Simulation summary

Formula	Symmetry	Theory	Result
CsMo3Se3	P63/m	r²SCAN+rVV10	reflectivity (450 nm) 40 %; reflectivity (550 nm) 37 %; reflectivity (633 nm) 33 %; reflectivity (650 nm) 32 %
Ca2Mg3Pt2Sn	Cm	r2SCAN meta-GGA	shear modulus G 26.0 GPa; E 68.1 GPa; Poisson ratio (ν) 0.31; mass per unit volume 6.10 g cm⁻³; hydrostatic bulk modulus 58.8 GPa; AU 1.3
La2Zn5Al3	P-4m2, No. 115	r2SCAN meta-GGA	minimum zinc–aluminum bond distance d_min 2.49 angstrom; distance between nearest zinc atoms 2.53 angstrom; distance between nearest aluminum atoms 2.64 angstrom; minimum lanthanum–aluminum bond distance d_min 3.30 angstrom
La3Cu3Au	Imm2, No. 44	r2SCAN meta-GGA	electronic DOS at the Fermi energy 0.75 per eV per atom
TiPd4In3	P4/mmm, No. 123	r2SCAN meta-GGA	imaginary dielectric function ε2 (interband only) at 0.5 eV 45; imaginary dielectric function ε2 (interband only) at 0.75 eV 33; imaginary dielectric function ε2 (interband only) at 1 eV 22; imaginary dielectric function ε2 (interband only) at 1.25 eV 22; imaginary dielectric function ε2 (interband only) at 1.5 eV 19; imaginary dielectric function ε2 (interband only) at 2 eV 27
MgGa2H2F6	P-3m1, No. 164	r²SCAN+rVV10	ΔE(VB1–VB2) 0.07 eV
CuNi4Se8	F-43m, No. 216	r2SCAN meta-GGA	total magnetic moment per atom 0.0 μB per atom
MgRh3	Imm2, No. 44	r2SCAN meta-GGA	partial DOS of Rh 4d states at EF per eV and Rh atom 0.71